Calculated properties

| compound | symmetry | case | method | result |
|---|---|---|---|---|
| BiGaS3 | - | sheet | PBEsol | max. Γ phonon freq. (computed cell) 309.1 cm⁻¹ |
| ZrTiSi4 (0 1 0) surface | Amm2, #38 | 7.2 Å film | PET-OMAD-S (machine-learned potential) | surface energy 1.99 J/m^2 |